With r2SCAN, we obtain for arsenic-doped diamond (Fd-3m, 0.781% of C sites substituted, 1.4×10²¹ cm⁻³) (periodic array of neutral dopants, at the undoped r2SCAN lattice) (remark: not checked against measurements) a calculated bandgap variation arising from impurity-induced lattice strain alone of -0.039 eV. With r2SCAN, we obtain for Cd-doped Ge (Fd-3m, 3.4×10²⁰ cm⁻³, 0.781 at.% substitutional Cd) (periodic array of neutral dopants, at the undoped r2SCAN lattice) (remark: not checked against measurements) a calculated bandgap variation arising from impurity-induced lattice strain alone of -0.012 eV.